DFT results

compound & system & method & remark & result \\
\hline
a regular Ga atom (as a self-trapping site) near the interface of amorphous Al2O3 on amorphous InGa3Zn2O8 & 4.1 Å into the amorphous InGa3Zn2O8 from interface 1, at a site bonded to 4 O, Fermi level at the VBM of amorphous InGa3Zn2O8 & r²SCAN & one site in one model; not checked against measurements & formation energy from the neutral site as built (charge 0) 0.00 eV \\
a regular Si atom (as a self-trapping site) near the interface of amorphous HfO2 on amorphous SiO2 & 2.9 Å into the amorphous SiO2 from interface 1, at a site bonded to 4 O, Fermi level at the VBM of amorphous HfO2 & HISS & one site in one model; a nearby site is lower; not converged with the cell's size; not checked against measurements & formation energy from the neutral site as built (charge -2) 13.55 eV \\
intact Si–Si bond near the interface between SiO2 and relaxed Si0.25Ge0.75(001) & 0.7 Å into the Si0.25Ge0.75 from interface 2, at a site bonded to 2 Ge + 1 O + 1 Si, Fermi level at the VBM of Si0.25Ge0.75 & HSE06 & one site in one model; not checked against measurements & formation energy from the neutral site as built (charge 0) 0.00 eV \\
normal Ge-Ge bond near the interface between nitrided GeO2 and Ge(001) & 1.1 Å into the Ge from interface 2, at a site bonded to 3 Ge + 1 N, Fermi level at the VBM of Ge & HISS & one site in one model; its rebonding leaves an atom further out short of a bond; not checked against measurements & formation energy from the neutral site as built (charge +1) 1.26 eV \\
regular Si atom (as a self-trapping site) near the interface of La-doped HfO2/SiO2 on Si(001) & 0.6 Å into the amorphous HfO2 from interface 2, the first interface of SiO2 with HfO2, at a site bonded to 4 O, Fermi level at the VBM of Si & HISS & one site in one model; not checked against measurements & formation energy from the neutral site as built (charge 0) 0.00 eV \\
a regular Hf atom (as a self-trapping site) near the interface of HfO2/SiO2 on Si0.75Ge0.25(001) strained to Si & 0.7 Å into the amorphous SiO2 from interface 2, the first interface of SiO2 with HfO2, at a site bonded to 5 O, Fermi level at the VBM of Si0.75Ge0.25 & HISS & one site in one model; not checked against measurements & formation energy from the neutral site as built (charge 0) 0.00 eV; formation energy from the neutral site as built (charge -1) 1.56 eV \\